Relaxed structures from a DFT study of Ta on Si's site at the perfect screw dislocation in SiC (F-43m)

They can include metastable forms and reference structures, such as a clean host or a free molecule. Learned potentials proposed many of the starting structures, and made any amorphous part.

The defect in the dipole's cell (C288Si287Ta, net moment 0.9 μB), relaxed in r2SCAN:
576
Lattice="16.3671 -15.1168 1.5399 15.8743 15.1168 -1.5401 0 0 12.3218" pbc="T T T"
Si 23.162 7.871 -0.746
C 10.636 7.19 -0.567
C 21.37 7.273 -0.588
Si 10.639 5.306 -0.517
Si 12.415 7.833 -0.458
Si 19.556 10.426 -0.459
C 14.237 4.706 -0.382
C 19.587 4.755 -0.438
Si 16.013 5.35 -0.372
C 16.006 7.241 -0.396
Si 17.788 7.892 -0.436
C 12.418 9.716 -0.433
C 17.773 9.778 -0.398
Si 14.189 10.373 -0.357
Si 14.264 2.817 -0.271
C 14.172 12.254 -0.25
Si 15.935 12.913 -0.219
Si 31.34 0.31 0.023
Si 23.101 0.417 -0.031
C 15.879 14.796 -0.024
C 10.923 -0.392 0.05
Si 4.421 0.37 0.071
C 19.771 -2.812 0.309
Si 10.878 -2.281 0.298
C 4.372 2.25 0.3
Si 27.686 2.783 0.327
Si 21.545 -2.16 0.367
C 25.905 2.119 0.416
C 9.129 -2.989 0.526
Si 6.144 2.869 0.505
Si 9.098 -4.817 0.603
C 6.14 4.756 0.583
C 23.397 -5.344 0.666
Si 24.067 5.346 0.696
C 24.071 7.232 0.74
C 7.288 -5.362 0.842
Si 7.933 5.342 0.815
C 7.938 7.23 0.77
Si 25.182 -4.739 0.912
C 22.264 4.782 0.921
Si 9.73 7.832 0.927
C 25.164 -2.818 0.989
Si 22.261 2.921 0.996
Si 20.472 7.906 0.986
C 20.464 9.796 1.035
Si 5.423 -2.136 1.146
C 8.27 -0.461 1.123
C 9.804 2.145 1.075
C 11.551 4.685 1.066
Si 13.329 5.326 1.132
Si 18.691 5.379 1.109
C 13.321 7.213 1.093
C 18.687 7.267 1.082
Si 15.097 7.863 1.13
Si 11.513 10.348 1.091
C 3.651 -2.8 1.203
Si 26.953 -2.248 1.215
C 20.495 2.247 1.211
Si 11.574 2.795 1.178
C 16.914 4.731 1.172
C 15.091 9.747 1.167
Si 16.867 10.399 1.169
C 15.166 2.192 1.305
Si 16.934 2.842 1.28
C 16.837 12.283 1.284
Si 20.488 0.355 1.449
C 26.85 -0.374 1.46
C 18.753 -0.298 1.533
Si 9.947 0.266 1.464
Si 15.226 0.304 1.511
Si 28.652 0.284 1.549
C 13.474 -0.351 1.558
C 5.317 -0.256 1.579
Si 1.75 0.34 1.552
Si 13.52 -2.238 1.749
C 15.408 -12.921 1.753
Si 17.174 -12.266 1.775
C 17.083 -2.836 1.767
Si 18.85 -2.181 1.783
C 28.598 2.165 1.814
Si 3.472 2.875 1.843
C 17.152 -10.379 1.881
Si 13.574 -9.794 1.92
Si 18.927 -9.734 1.942
Si 15.345 -7.258 1.921
C 15.335 -5.371 1.884
Si 17.11 -4.722 1.882
C 11.756 -2.888 1.854
C 11.791 -10.44 1.985
C 13.566 -7.905 1.957
C 18.922 -7.846 1.968
C 20.703 -5.318 2.015
Si 11.766 -4.773 1.96
C 22.504 -2.794 2.049
Si 8.182 -2.249 2.012
Si 9.989 -7.285 2.123
Si 20.703 -7.207 2.064
C 9.988 -5.406 2.123
Si 22.494 -4.694 2.144
Si 6.996 0.445 2.108
C 7.051 2.309 2.098
Si 24.982 2.804 2.098
C 24.981 4.696 2.164
Si 23.164 7.879 2.332
Si 6.381 -4.695 2.445
C 8.856 4.699 2.429
C 26.103 -5.406 2.466
C 6.387 -2.794 2.54
Si 23.119 0.443 2.483
C 23.175 2.307 2.494
Si 8.857 2.806 2.494
Si 21.37 5.391 2.501
C 10.632 7.207 2.512
C 21.373 7.275 2.49
Si 24.3 -2.247 2.579
C 19.588 4.756 2.639
Si 10.641 5.317 2.56
Si 12.412 7.84 2.608
Si 17.787 7.888 2.634
C 12.411 9.725 2.645
Si 19.554 10.42 2.619
C 27.874 -2.887 2.738
Si 19.601 2.871 2.748
C 14.233 4.701 2.698
Si 16.01 5.347 2.697
C 16.004 7.236 2.654
C 17.772 9.773 2.681
Si 14.185 10.377 2.71
Si 2.728 -2.175 2.809
Si 29.636 -2.231 2.844
C 12.481 2.16 2.782
C 17.835 2.218 2.837
Si 14.256 2.811 2.808
C 14.163 12.259 2.829
Si 15.93 12.914 2.861
C 21.438 -0.258 3.013
C 29.592 -0.348 3.036
Si 12.534 0.277 3.046
Si 17.876 0.332 3.04
C 10.732 -0.375 3.135
C 2.629 -0.293 3.06
C 16.128 -0.324 3.078
Si 26.068 0.268 3.13
Si 31.344 0.309 3.083
Si 4.363 0.36 3.143
C 15.865 14.798 3.06
C 18.074 -12.891 3.293
Si 14.499 -12.3 3.326
C 14.421 -2.867 3.304
Si 16.183 -2.21 3.273
C 14.475 -10.411 3.436
Si 16.252 -9.762 3.43
C 18.015 -5.339 3.449
Si 14.44 -4.752 3.416
C 19.77 -2.801 3.389
Si 10.836 -2.252 3.378
Si 21.542 -2.139 3.446
C 4.369 2.25 3.381
Si 27.695 2.799 3.417
C 19.825 -10.357 3.49
C 16.244 -7.874 3.463
Si 12.671 -7.284 3.515
Si 18.022 -7.227 3.491
C 12.667 -5.4 3.486
Si 19.795 -4.693 3.51
C 24.391 -0.46 3.47
C 25.924 2.147 3.52
Si 10.895 -9.806 3.571
Si 21.603 -9.726 3.628
C 10.891 -7.924 3.619
C 21.603 -7.845 3.636
C 9.047 -2.819 3.601
Si 6.132 2.923 3.595
C 23.401 -5.362 3.746
Si 9.068 -4.742 3.68
C 6.134 4.784 3.67
Si 23.393 -7.245 3.794
Si 24.062 5.34 3.775
C 24.066 7.229 3.817
C 7.283 -5.345 3.923
Si 7.934 5.347 3.896
C 7.934 7.233 3.85
Si 25.211 -4.815 3.985
C 22.266 4.754 4.007
Si 9.72 7.833 4.017
C 25.246 -2.988 4.064
Si 22.271 2.867 4.086
C 11.544 4.674 4.147
Si 20.478 7.905 4.061
C 20.46 9.79 4.115
Si 5.424 -2.158 4.223
C 9.784 2.118 4.178
C 16.918 4.718 4.24
Si 13.324 5.319 4.208
Si 18.694 5.375 4.185
C 13.317 7.211 4.168
C 18.7 7.264 4.15
Si 15.093 7.868 4.165
C 15.093 9.75 4.241
Si 11.508 10.347 4.177
Si 16.872 10.404 4.242
C 3.65 -2.812 4.281
Si 26.995 -2.277 4.292
C 20.496 2.247 4.292
Si 11.563 2.779 4.265
C 15.165 2.189 4.381
Si 16.935 2.833 4.354
C 16.841 12.287 4.362
C 27.042 -0.391 4.544
Si 20.545 0.366 4.522
C 13.472 -0.356 4.605
C 5.258 -0.291 4.636
C 18.782 -0.289 4.61
Si 1.747 0.34 4.643
Si 15.222 0.299 4.572
Si 28.736 0.284 4.629
Si 6.977 0.416 4.623
Si 9.9 0.24 4.721
C 15.408 -12.922 4.829
Si 13.515 -2.242 4.816
Si 17.174 -12.268 4.853
C 11.751 -2.895 4.911
C 17.087 -2.832 4.851
Si 18.855 -2.173 4.865
C 28.617 2.167 4.893
Si 3.47 2.875 4.926
C 17.152 -10.381 4.961
Si 13.577 -9.789 5.002
Si 18.927 -9.736 5.022
C 13.568 -7.901 5.04
C 18.921 -7.85 5.047
Si 15.346 -7.256 5.003
C 15.337 -5.369 4.967
Si 11.764 -4.778 5.028
Si 17.113 -4.72 4.964
C 11.798 -10.43 5.07
Si 20.702 -7.215 5.142
C 20.698 -5.329 5.093
C 22.486 -2.822 5.107
C 24.383 -0.47 5.145
Si 9.986 -7.288 5.185
C 9.984 -5.408 5.172
Si 22.485 -4.709 5.216
C 7.039 2.24 5.156
Si 24.962 2.799 5.18
C 24.97 4.694 5.246
Si 8.176 -2.301 5.268
Si 23.161 7.871 5.414
Si 6.373 -4.708 5.532
Si 24.294 -2.299 5.483
C 8.842 4.689 5.507
C 26.099 -5.406 5.577
C 6.369 -2.821 5.642
C 8.263 -0.471 5.608
C 23.164 2.24 5.597
Si 8.834 2.794 5.572
Si 10.631 5.3 5.638
Si 21.366 5.394 5.572
C 10.616 7.187 5.583
C 16.068 7.207 5.648
C 21.367 7.274 5.569
C 19.584 4.757 5.72
Si 12.378 7.834 5.665
Si 17.83 7.898 5.699
C 12.415 9.716 5.725
Si 19.565 10.431 5.698
C 27.87 -2.892 5.84
Si 19.598 2.87 5.827
C 14.235 4.703 5.778
Si 16.024 5.312 5.768
C 17.779 9.782 5.759
Si 14.177 10.399 5.767
Si 2.735 -2.168 5.887
Si 29.629 -2.225 5.928
C 12.498 2.16 5.863
C 17.83 2.22 5.918
Si 14.263 2.808 5.887
C 14.168 12.27 5.902
Si 15.938 12.919 5.937
Si 26.022 0.243 6.032
C 2.659 -0.286 6.144
C 21.38 -0.292 6.117
C 29.589 -0.346 6.147
Si 12.617 0.273 6.124
Si 17.872 0.332 6.111
Si 23.101 0.417 6.13
C 15.879 14.8 6.136
C 10.922 -0.394 6.211
C 16.114 -0.323 6.155
Si 31.34 0.31 6.181
Si 4.42 0.369 6.231
C 18.071 -12.891 6.375
Si 14.507 -12.294 6.406
C 14.411 -2.862 6.384
Si 16.177 -2.209 6.351
C 14.48 -10.408 6.516
Si 16.254 -9.76 6.51
C 16.245 -7.874 6.543
C 18.015 -5.342 6.53
Si 14.435 -4.749 6.496
C 19.77 -2.812 6.47
Si 10.878 -2.282 6.459
Si 21.545 -2.16 6.528
C 4.371 2.249 6.461
Si 27.685 2.783 6.488
C 19.825 -10.356 6.572
Si 12.666 -7.281 6.596
Si 18.023 -7.228 6.571
C 12.658 -5.394 6.567
Si 19.794 -4.699 6.59
C 25.905 2.119 6.577
Si 10.887 -9.803 6.652
Si 21.603 -9.719 6.719
C 10.882 -7.912 6.699
C 21.604 -7.837 6.721
C 9.129 -2.99 6.686
Si 6.143 2.868 6.666
C 6.138 4.755 6.744
C 23.398 -5.345 6.827
Si 9.098 -4.818 6.764
Si 23.396 -7.236 6.877
Si 24.066 5.346 6.857
C 7.935 7.229 6.931
C 24.068 7.233 6.901
C 7.288 -5.362 7.003
Si 7.93 5.34 6.976
Si 25.183 -4.74 7.07
C 25.166 -2.819 7.15
C 22.262 4.783 7.082
Si 9.722 7.832 7.088
Si 20.48 7.908 7.146
C 9.798 2.138 7.237
Si 22.26 2.922 7.157
C 11.533 4.665 7.227
C 13.191 7.164 7.247
C 18.689 7.269 7.242
C 20.466 9.798 7.195
Si 5.426 -2.134 7.305
C 8.268 -0.463 7.284
Si 11.566 2.78 7.339
C 16.913 4.73 7.334
Si 13.306 5.279 7.294
Si 18.694 5.377 7.27
Ta 15.091 7.858 7.292
C 15.097 9.875 7.333
Si 11.511 10.35 7.252
Si 16.904 10.434 7.328
C 3.654 -2.797 7.363
Si 26.954 -2.249 7.374
C 20.494 2.248 7.372
Si 16.935 2.835 7.441
C 16.849 12.305 7.446
C 15.165 2.19 7.467
C 26.851 -0.374 7.62
Si 9.944 0.261 7.625
Si 20.488 0.356 7.61
C 13.473 -0.353 7.719
C 5.318 -0.255 7.739
C 18.752 -0.296 7.694
Si 1.751 0.343 7.713
Si 15.226 0.3 7.672
Si 28.653 0.284 7.707
C 15.408 -12.92 7.913
Si 17.173 -12.265 7.936
C 17.083 -2.835 7.928
Si 13.519 -2.239 7.91
Si 18.85 -2.18 7.944
C 17.152 -10.379 8.042
C 15.335 -5.371 8.045
Si 17.11 -4.722 8.043
C 11.755 -2.889 8.015
C 28.599 2.165 7.974
Si 3.472 2.877 8.004
C 11.791 -10.44 8.145
Si 13.574 -9.794 8.08
Si 18.927 -9.733 8.103
C 13.566 -7.905 8.118
C 18.923 -7.846 8.128
Si 15.345 -7.258 8.082
Si 11.766 -4.773 8.121
Si 20.705 -7.207 8.224
C 20.704 -5.318 8.176
C 22.505 -2.794 8.21
Si 8.182 -2.25 8.172
Si 9.987 -7.286 8.285
C 9.987 -5.406 8.284
Si 22.495 -4.694 8.305
Si 6.997 0.445 8.269
C 7.05 2.309 8.259
Si 24.982 2.804 8.259
C 24.98 4.696 8.325
Si 23.163 7.879 8.495
C 26.103 -5.408 8.628
Si 6.384 -4.694 8.605
Si 23.119 0.443 8.644
C 8.852 4.696 8.59
C 6.388 -2.793 8.701
Si 24.301 -2.248 8.74
C 23.174 2.307 8.655
Si 8.855 2.803 8.656
Si 10.634 5.311 8.727
Si 21.369 5.392 8.663
C 10.613 7.205 8.682
C 21.37 7.276 8.655
C 19.585 4.758 8.803
Si 12.379 7.842 8.805
Si 17.828 7.894 8.815
C 12.41 9.726 8.809
C 17.776 9.777 8.844
Si 19.563 10.425 8.783
C 27.875 -2.888 8.899
C 12.479 2.156 8.943
Si 19.6 2.872 8.911
C 14.23 4.696 8.861
Si 16.02 5.307 8.883
C 16.062 7.196 8.933
Si 14.173 10.406 8.908
Si 2.74 -2.162 8.969
Si 29.634 -2.225 9.005
C 17.833 2.221 9.002
Si 14.254 2.801 8.973
C 14.159 12.276 8.999
Si 15.933 12.922 9.027
C 2.633 -0.285 9.221
C 16.128 -0.324 9.24
C 21.438 -0.258 9.174
C 29.592 -0.346 9.197
Si 12.533 0.274 9.208
Si 17.876 0.333 9.202
Si 31.344 0.312 9.244
C 15.866 14.802 9.222
C 10.731 -0.377 9.296
Si 26.068 0.268 9.291
Si 4.366 0.364 9.305
Si 16.183 -2.21 9.434
C 18.074 -12.889 9.454
Si 14.499 -12.299 9.486
C 14.42 -2.867 9.466
C 19.77 -2.801 9.549
Si 10.835 -2.253 9.539
C 4.37 2.253 9.542
C 14.475 -10.411 9.596
Si 16.252 -9.761 9.591
C 16.244 -7.874 9.623
C 12.667 -5.4 9.647
C 18.015 -5.338 9.61
Si 14.44 -4.752 9.577
Si 21.543 -2.139 9.606
C 24.391 -0.461 9.63
Si 27.696 2.798 9.578
C 19.825 -10.357 9.651
Si 10.894 -9.806 9.732
Si 12.67 -7.284 9.676
Si 18.022 -7.227 9.652
Si 19.796 -4.693 9.671
C 25.925 2.146 9.681
Si 21.603 -9.726 9.789
C 10.891 -7.924 9.78
C 21.603 -7.845 9.798
Si 9.068 -4.743 9.842
C 9.047 -2.819 9.762
Si 6.133 2.925 9.757
C 6.134 4.785 9.832
C 23.402 -5.362 9.908
Si 24.062 5.34 9.936
Si 23.393 -7.246 9.957
C 7.933 7.233 10.017
C 24.067 7.229 9.978
C 7.283 -5.345 10.084
Si 25.212 -4.816 10.149
Si 7.934 5.347 10.06
C 25.248 -2.989 10.226
Si 22.271 2.867 10.247
C 22.266 4.754 10.168
Si 9.719 7.833 10.195
Si 20.478 7.906 10.233
C 9.784 2.117 10.339
C 11.544 4.674 10.307
C 13.318 7.209 10.335
C 18.699 7.264 10.335
C 20.46 9.79 10.279
C 3.654 -2.808 10.442
Si 5.427 -2.155 10.385
Si 11.563 2.778 10.427
C 16.918 4.718 10.425
Si 13.324 5.318 10.378
Si 18.694 5.375 10.354
Si 15.092 7.866 10.414
C 15.092 9.75 10.411
Si 11.508 10.347 10.352
Si 16.871 10.404 10.413
Si 26.997 -2.278 10.456
C 15.165 2.189 10.545
C 20.496 2.247 10.453
Si 16.935 2.833 10.526
C 16.842 12.287 10.523
C 27.043 -0.392 10.705
Si 15.222 0.3 10.735
Si 20.545 0.366 10.683
C 13.471 -0.356 10.767
C 5.26 -0.289 10.797
C 18.782 -0.289 10.771
Si 1.749 0.343 10.805
Si 28.736 0.282 10.792
Si 6.979 0.419 10.785
Si 9.9 0.24 10.883
C 15.408 -12.92 10.99
Si 17.174 -12.267 11.014
C 17.087 -2.832 11.012
Si 13.515 -2.242 10.978
Si 18.855 -2.173 11.026
C 17.152 -10.38 11.122
C 15.337 -5.369 11.128
Si 17.113 -4.72 11.125
C 11.751 -2.895 11.072
C 28.618 2.166 11.054
Si 3.471 2.877 11.088
C 11.798 -10.431 11.23
Si 13.577 -9.789 11.163
Si 18.927 -9.735 11.183
C 13.568 -7.901 11.201
C 18.921 -7.85 11.208
Si 15.346 -7.256 11.164
Si 11.764 -4.778 11.189
Si 9.986 -7.288 11.347
Si 20.702 -7.215 11.303
C 9.984 -5.408 11.334
C 20.698 -5.329 11.253
C 22.486 -2.822 11.268
C 24.384 -0.47 11.305
C 7.041 2.242 11.317
Si 24.962 2.799 11.341
Si 22.485 -4.709 11.377
Si 8.176 -2.3 11.43
C 24.971 4.694 11.407
Si 24.294 -2.299 11.644
C 26.1 -5.406 11.741
Si 6.374 -4.707 11.695
Si 8.837 2.798 11.735
C 8.847 4.691 11.669
Si 21.367 5.393 11.735
C 6.37 -2.821 11.804
C 8.264 -0.47 11.77
C 23.164 2.24 11.757
C 27.87 -2.892 12.004
Si 2.735 -2.168 12.049
C 12.499 2.164 12.024
Si 19.599 2.869 11.989
Si 29.629 -2.226 12.106
C 17.832 2.217 12.083
Si 26.022 0.242 12.194
C 2.66 -0.285 12.305
C 16.114 -0.322 12.316
C 21.381 -0.293 12.278
C 29.589 -0.347 12.313
Si 12.618 0.277 12.286
Si 17.873 0.331 12.273
C 18.072 -12.889 12.536
C 14.411 -2.862 12.545
Si 16.177 -2.209 12.513
Si 14.507 -12.294 12.568
C 14.48 -10.408 12.677
C 19.825 -10.355 12.733
Si 16.254 -9.76 12.672
C 16.245 -7.874 12.704
Si 18.022 -7.228 12.732
C 12.659 -5.394 12.728
C 18.015 -5.342 12.69
Si 14.435 -4.749 12.657
Si 10.888 -9.803 12.812
Si 12.666 -7.281 12.757
Si 19.794 -4.699 12.751
Si 21.603 -9.718 12.88
C 10.882 -7.912 12.86
C 21.603 -7.837 12.883
Si 23.394 -7.236 13.041
